Simulation summary

We ran HSE06-D3(BJ)//r2SCAN+rVV10 on the reaction F* + Hf(MeCp)2Me(OMe) → OMe* + Hf(MeCp)2MeF (Hf(MeCp)2Me(OMe) = methoxo(methyl)bis(methylcyclopentadienyl)hafnium) on a-SiO2 with 4.1 F/nm² (1.45 nm² cell) (remark: not checked against measurements; one patch of a glass that a learned potential made; the slab has a lower form) and found that its final-state energy with products adsorbed, relative to reactants at infinite separation is -0.98 eV, its overall energy change of reaction from isolated reactants to isolated products is -0.25 eV and its energy required to desorb the gaseous product is 0.73 eV.
When the reaction Mo(CO)6 → Mo(CO)5* + CO* at a full inhibitor layer of pyridine (bound by pyridine → C5H4N* + ½ H2; 4.5 per nm²) on bare TiN(100) (1.78 nm² cell, gas at 10 Pa) is calculated with transition-state theory on r2SCAN+rVV10 (remark: not checked against measurements; from a constrained structure, not a true saddle; its electronic state is in doubt; the final products' energy is unknown; the inhibitors move aside, over an unknown barrier; with estimated vibrations), the log10 of the net rate per site in s⁻¹ at 150 °C, ignoring competing reactions is -47.8, the log10 of the net rate per site in s⁻¹ at 250 °C, ignoring competing reactions is -39.0 and the log10 of the net rate per site in s⁻¹ at 350 °C, ignoring competing reactions is -33.1.
We ran transition-state theory on optB88-vdW//r2SCAN+rVV10 on the reaction O-H* + Hf(MeCp)2Me2 → O-Hf(MeCp)2Me* + CH4 (Hf(MeCp)2Me2 = dimethylbis(methylcyclopentadienyl)hafnium) at a full inhibitor layer of acetylacetone (enol) (bound by Hacac + OH* → C5H7O2* + H2O; 3.3 per nm²), less one molecule per cell, on a-HfO2 with a surface OH coverage of 6.7 per nm² (1.19 nm² cell, gas at 10 Pa) (remark: not checked against measurements; a surface atom is drawn up, over an unknown barrier; one patch of a glass that a learned potential made; with estimated vibrations) and found that its Arrhenius activation energy of the gaseous product's desorption step, 250 °C is 0.01 eV and its lg(k_des/s⁻¹) for gaseous product desorption, T = 250 °C is 12.8.
When the reaction MoCl5 → MoCl4* + Cl* at a full inhibitor layer of butylphosphonic acid (bound by BuPO3H2 → PC4H10O3* + ½ H2; 5.4 per nm²), less one molecule per cell, on clean Cu(111) surface (1.48 nm² cell, gas at 10 Pa) is calculated with transition-state theory on r2SCAN+rVV10 (remark: not checked against measurements; each molecule is taken to wait as the bound ion; from a constrained structure, not a true saddle; the adsorbed precursor is ionized, so this holds only at about one per cell; the inhibitors move aside, over an unknown barrier; the reference layer relaxed to a lower form; the top may be a constrained point on the way into the layer; with estimated vibrations), the log10 of the attempt frequency for reaction from the adsorbed state in s⁻¹ at 400 °C is 12.7 and the log10 of the gross forward rate per site in s⁻¹ at 400 °C, not corrected for the reverse reaction is 0.1.
When the reaction Ru(EtCp)2 → C14H17Ru* + H* (by C-H scission; Ru(EtCp)2 = bis(ethylcyclopentadienyl)ruthenium) on clean Ru(10-10) surface (0.92 nm² cell) is calculated with RPBE//r2SCAN+rVV10 (remark: not checked against measurements; its electronic state is in doubt; r2SCAN+rVV10's magnetism here may be an artefact), the final-state energy with products adsorbed, relative to reactants at infinite separation is -0.52 eV.
When the reaction Mo(CO)6 → Mo(CO)5* + CO* on W(110) with a (2×1) array of threefold-coordinated O adatoms at a coverage of 0.5 ML (1.13 nm² cell) is calculated with r2SCAN+rVV10 (remark: not checked against measurements), the reaction energy from the separated reactants to the adsorbed products, with the surface annealed is -1.41 eV.